Simulation summary

At the HSE06 level, Pd on Ga's site in zinc-blende GaAs in F-43m (charge 0, spin 3/2, about Td symmetry, nucleus: As with 4 Ga at 2.45 to 2.46 Å, 6.18 Å from the atom with the most spin, mean of 12 alike) (remark: the ground state is unsure) shows a quadrupole coupling eQVzz/h of ⁷⁵As of 6.07 MHz, a field-gradient asymmetry η of 0.01, a net spin on the atom (in its Voronoi cell) of 0.031 electrons, a net s spin on the atom (in its PAW sphere) of 0.002 electrons and a net p spin on the atom (in its PAW sphere) of 0.018 electrons.